Al4ScW2 (I4/mmm, no. 139)
functional: DFT-r2SCAN
DOS within ~0.2 eV of EF: 0.444 states/eV per atom